First-principles data

polar orthorhombic (Pca21) HfO2 with Y on 6.25% of the cation sites, Ce on 3.12% of the cation sites and compensating vacancies on 1.56% of the O sites, stress-free, one quasi-random Hf29Y2CeO63 cell, uniform polarization reversal with oxygen crossing the cation planes, through Pbcm by r2SCAN+rVV10 -> mean travel of the anions relative to the cations 0.716 Å, effective charge of an anion over its travel -2.05 e
β-trisilicon tetranitride, Pd<sub>Si</sub>, ground-state configuration in each charge state by HSE06 hybrid DFT (remark: the spin is unsure; not checked against measurements) -> transition level above valence band (-1/-2) 2.68 eV, pressure coefficient of the transition level's height above the valence band (-1/-2) 11 meV/GPa, pressure coefficient of the transition level's depth below the conduction band (-1/-2) 2 meV/GPa
SiF<sub>3</sub>-N(SiH<sub>3</sub>)<sub>2</sub> + NH<sub>4</sub>⁺/HF<sub>2</sub>⁻ reaction in water (Si–N cleavage, silicon nitride cluster model), reactants plus 3 explicit H2O, preformed etchant complex conc. 1 M, associative mechanism, alt. to lowest path found by r2SCAN-D4/SMD//B3LYP-D4 (remark: this method missed its lab check; rough, as a constrained structure stands in for a saddle; ωB97M-V's Si-N barriers are far below those from measured etch rates) -> Gibbs energy barrier at 25 °C (largest rise from the reactants or any minimum reached first) 29.5 kJ/mol
flake-C10 adsorbed on Ru(0001), flake-C10: two fused rings of six bare carbon atoms by RPBE//rev-vdW-DF2 (remark: the same calculation in rev-vdW-DF2 missed its lab check) -> formation energy (against CH4(g) and H2(g)) 19.67 eV
bare amorphous InGaZnO4, F atom (in a molecule with no bond to the surface; bonded to C; one of 3 alike) of intact adsorbed CHF3, coverage 0.86 per nm² by r2SCAN+rVV10 (remark: one small patch, and a learned potential made the glass) -> bond length F-C 1.35 Å, height above the adsorbate-free surface's top heavy atom 0.6 Å
Si(001)–Si<sub>4</sub>O<sub>5</sub>N<sub>2</sub> interface, O atom (bonded to 2 Si at 1.62 to 1.67 Å with an angle of 129°; 1.9 Å from the defect's centre; 5.2 Å into the amorphous Si4O5N2 from the interface) at a Si dangling bond (backed by two N and one O) with added F (charge 0; 4.1 Å into the amorphous Si4O5N2 from the interface) in a stack by PBEsol ΔSCF on HSE06 geometries (remark: atoms' shifts narrowly missed their lab check; one small model of the interface) -> core-level O 1s binding-energy shift (relative to the mean line inside the amorphous Si4O5N2 without the defect) 0.50 eV, initial-state part of the O 1s shift (relative to the mean line inside the amorphous Si4O5N2 without the defect) 0.51 eV, final-state (screening) part of the O 1s shift (relative to the mean line inside the amorphous Si4O5N2 without the defect) -0.01 eV
diamond cubic elemental silicon (#227), H<sub>i</sub>-Pt<sub>Si</sub> complex, defect charge -1, near-Cs geometry, strictly C1 by HSE06 at r2SCAN's lattice (remark: the ground state's spin is unsure) -> bond length H-Pt (at the defect, 64-site cell, one k-point) 1.611 Å
bare W(110), reaction Ru(EtCp)2 → Ru(EtCp)* + EtCp* (Ru(EtCp)2 = bis(ethylcyclopentadienyl)ruthenium) at a full inhibitor layer of pyridine (bound by pyridine → C5H4N* + ½ H2; 4.7 per nm²), less one molecule per cell,, 1.48 nm² cell, gas at 10 Pa by transition-state theory on r2SCAN+rVV10 (remark: not checked against measurements; a spectator ligand has slipped on or left its metal; from a constrained structure, not a true saddle; the inhibitors move aside, over an unknown barrier; the true top may be higher; with estimated vibrations) -> log10 of the prefactor of the reaction from the adsorbed state in s⁻¹ (250 °C) 12.6, log10 of the rate constant of the reaction from the adsorbed state in s⁻¹ (250 °C) -10.8
Pd_W in free-standing monolayer 2H-WSe<sub>2</sub> by HSE06 hybrid DFT (remark: such sites, shapes and spins missed their lab check) -> distance from the Pd atom to its nearest neighbour, Se (charge -1) 2.42 Å, Bader charge of the Pd atom (charge -1) 0.10 e, net spin moment (charge -2) 0.0 μB, distance from the Pd atom to its nearest neighbour, Se (charge -2) 2.42 Å, Bader charge of the Pd atom (charge -2) 0.10 e
fluorinated monoclinic HfO2(001), with 7.6 bridging F per nm², recoil ejection of Hf from the surface, kick along the outward normal to the Hf atom, which has 4 Hf-O and 2 Hf-F bonds to the surface and lies 1.13 Å below the highest atom, 1.06 nm² cell at 0 K by r2SCAN meta-GGA -> mean length of its Hf-O bonds to the surface (before the kick) 2.05 Å, mean length of its Hf-F bonds to the surface (before the kick) 2.10 Å, Bader charge of the kicked Hf (before the kick) 2.63 e, mean Bader charge of the F bonded to it (before the kick) -0.74 e, mean Bader charge of the O bonded to it (before the kick) -1.28 e
amorphous SiO2 with 4.1 OH per nm², reaction O-[C5H13O2Si]* + HfCp(NMe2)3 → O-Hf(C5H5)(NMe2)2* + [C5H13O2Si]NMe2 (HfCp(NMe2)3 = (cyclopentadienyl)tris(dimethylamido)hafnium) at a full inhibitor layer of trimethoxy(propyl)silane (bound by Si(nPr)(OMe)3 + H* → SiC5H13O2* + CH4O; 2.8 per nm²), less one molecule per cell,, 1.45 nm² cell by r2SCAN+rVV10 (remark: not checked against measurements; one patch of a glass that a learned potential made; the separated products may be too high; the slab has a lower form) -> reaction energy (from the separated reactants to the separated products) 0.07 eV
F-covered NiAl(110) at a coverage of 26.0 F atoms/nm², starting from the clean surface, removal of one surface atom as NiF2(g), cell area 0.92 nm² by RPBE//r2SCAN+rVV10 (remark: not checked against measurements; a rebuilt layer, which a real surface needn't reach; an upper bound) -> removal energy (at the easiest site found, with any ligands taken from the surface) 5.54 eV
(0001) face of AlN with three quarters of its outermost aluminum atoms bound to NH<sub>2</sub> and the remainder to NH<sub>3</sub>, Si atom (in Cl5Si2; bonded to 2 Cl and Si, and to N of the surface) of reacted Si2Cl6 (split into Cl5H2NSi2 (with NH2 from the slab, with no bond to the surface) and Cl (on Al)), surface coverage 1.00 nm⁻² by PBEsol ΔSCF on r2SCAN+rVV10 geometries (remark: not checked against measurements; the slab has an unscreened polarization field; other products may be lower) -> core-level Si 2p3/2 binding-energy shift (relative to Si bonded to 3 Cl and Si in gaseous Si2Cl6) -2.45 eV
Si (Fd-3m) with C on 0.781% of the Si sites (3.9×10²⁰ cm⁻³), periodic array of neutral dopants, at the undoped r2SCAN lattice, no spin-orbit coupling by TASK on r2SCAN geometries (remark: the same calculation in HSE06 missed its lab check) -> theoretical change in the band gap on doping (between the host-like band edges) -0.008 eV
gaseous Hf(OMe)4(PH3)⁻, doublet, anion of: tetramethoxo(phosphine)hafnium by ωB97X-D3(BJ) (remark: the ion is at best metastable) -> Hirshfeld charge on the Hf atom 0.62 e, least positive Hirshfeld charge on one methoxo ligand -0.35 e, most positive Hirshfeld charge on one methoxo ligand -0.34 e, Hirshfeld charge on the phosphine ligand -0.23 e, Hirshfeld spin population on the Hf atom 0.33, Hirshfeld spin population on each methoxo ligand 0.02
gas-phase reaction SiH3N(C(CH3)(NCH(CH3)2))(CH(CH3)2) → SiH3N(C(CH3)(NCHCH3))(CH(CH3)2) + CH3 by a collision-limit estimate on r2SCAN-D4//PBE0-D3(BJ) with Lindemann falloff (remark: not checked against measurements) -> log10 of an upper bound on the rate constant in s⁻¹ (300 °C, in 100 Pa of N2) -5.5
O at the bcc Mo Σ13 (510)[001] symmetric tilt boundary, 1 solute atom per 0.76 nm² by RPBE (remark: only its sign in r2SCAN was checked against measurements) -> Rice-Wang change in the work of separation per solute atom (negative if embrittling) (solute left where the cleavage finds it) -1.33 eV
a free-standing (001) film of 2 cation layers cut from polar orthorhombic (Pca21) Hf0.5Zr0.5O2, polar axis c, Hf and Zr in alternate planes, with 1 × (F⁻ added on the positive face and O replaced by F on the negative face) per 26 Å² cell by r2SCAN+rVV10 (remark: not checked against measurements; it may have no barrier to the lower form; only metastable) -> effective coordination number in cation layer 1 (counted from the polarization's positive face) 5.0, effective coordination number in cation layer 2 (counted from the polarization's positive face) 5.8
Si<sub>0.5</sub>Ge<sub>0.5</sub>(100)-(2×1) with its dimer atoms each bearing one H, etch step (*Si)2(*SiH)GeH + H2O2(g) → (*Si)2GeH(OH) + *SiH(OH) (H2O2 breaking the Ge-Si dimer bond), initial Ge site coordination: 1 H at 1.54 Å + 3 Si at 2.40/2.41/2.44 Å, A<sub>cell</sub> = 1.22 nm² by RPBE//r2SCAN+rVV10 (remark: not checked against measurements; one random arrangement of the alloy) -> reaction energy (from the separated reactants to the product) -3.79 eV
gas-phase abstraction Ir(EtCp)(chd) + H → Ir(cyclo[C(CH2CH2)CHCHCHCH])(chd) + H2, chd: 1,3-cyclohexadiene by ωB97X-D3(BJ) -> Hirshfeld charge on the Ir in the first product 0.15 e, H-H distance (new bond in the second product) 0.76 Å, H-H Mayer bond order (new bond in the second product) 1.00
wurtzite-type Al<sub>0.67</sub>Sc<sub>0.33</sub>N(0001) capacitor with Si-terminated NiSi<sub>2</sub>(111) electrodes at zero bias, 8 cation planes thick, ordered alloy with zigzag chains of the rarer cation, fluorite-type NiSi2 strained to fit the film, abrupt single-domain model, polarized from bottom to top, with one N moved from the film's outermost layer into the electrode at the bottom interface, one per 83 Å², neutral cell, planes counted from the interface that the polarization points away from by r2SCAN+rVV10 (remark: not checked against measurements; an electrode reconstructed; the defect is spread over several sites) -> defect-induced band shift relative to the Fermi level in cation plane 1 -0.15 eV, defect-induced band shift relative to the Fermi level in cation plane 2 -0.08 eV, defect-induced band shift relative to the Fermi level in cation plane 3 -0.05 eV, defect-induced band shift relative to the Fermi level in cation plane 4 -0.05 eV, defect-induced band shift relative to the Fermi level in cation plane 5 -0.04 eV, defect-induced band shift relative to the Fermi level in cation plane 6 -0.02 eV
ruthenium monoaluminide (RuAl) (#221), (5 -1 1)-oriented surface, unreconstructed, vicinal to Al-ended (100), second lowest-energy edge termination in PBEsol at midway chemical potentials, whose least coordinated atom is Al with 4 neighbours, with 1 more Al atom per period than the crystal and its terraces would have by RPBE on rescaled PBEsol geometries (remark: not checked against measurements) -> work function 3.7 eV
gaseous C3F3, name: trifluoropropargyl radical by binary-encounter-Bethe (BEB) theory on Hartree-Fock orbitals with an ωB97M-V threshold (remark: not checked against measurements) -> electron energy at the peak of the ionization cross section 105 eV
COOH_ad → CO<sub>2</sub>_ad + H_ad on RhSi(011) (MnP-type, Si-terminated, axes b < a < c) by harmonic transition-state theory on optB88-vdW//rev-vdW-DF2 (remark: the same calculation in rev-vdW-DF2 missed its lab check on barriers) -> log10 of the forward rate constant in s⁻¹ (200 °C) 6.6, log10 of the forward rate constant in s⁻¹ (300 °C) 7.7, log10 of the forward rate constant in s⁻¹ (400 °C) 8.5, log10 of the backward rate constant in s⁻¹ (300 °C, per site at unit coverages) 3.8